4H-SiC (P63mc), P on C's site next to Ti on Si's site, 4H polytype, charge 0, Cs but nearly C3v symmetry by HSE06 at r2SCAN's lattice => average distance between the defect P atom and 3 neighboring Si atoms 2.150 angstrom